First-principles data

Formula  Symmetry  Method  Remark  Energy of mixing from CoPtSi and IrPtSi in the P4/nmm structure [meV/atom]
tetragonal cobalt iridium platinum silicide Co3IrPt4Si4  I-42m  HSE06  doubtful: it includes the strain energy of another functional's geometry  2.369